According to r2SCAN, Cs2Rb3LiF6 [C2, no. 5] has a formation energy of -2.81 eV/atom.